Simulation summary

Task: estimate the MS2 result for WC-type MoN (P-6m2) (remark: doubtful: it includes the strain energy of another functional's geometry).
Answer: total energy with respect to the P63mc structure 129.7 meV per atom